Calculated properties

- bare α-Al₂O₃ (0001) substrate, surface Al atom (bonded to 3 O, and to N of the adsorbate; 0.3 Å above the adsorbate-free surface's top heavy atom) beside intact adsorbed NH3, coverage 0.73 per nm²: r²SCAN+rVV10 length of the Al–O bond 1.72 angstrom, aluminum–nitrogen bond distance to the adsorbate 1.97 angstrom